DFT-r2SCAN predicts that Ta5NbN3 (Cm, no. 8) (+2% biaxial strain parallel to (001)) has a density of states within about 0.2 eV of the Fermi level of 0.344 states/eV per atom, an energy relative to the unstrained cell of 15.17 meV/atom and a mean in-plane stress, positive in tension of 9.393 GPa.
DFT-PBE predicts that Na2Sn2O5 (P4/mmm, no. 123) (remark: doubtful) has a density of states within about 0.2 eV of the Fermi level of 0.057 states/eV per atom.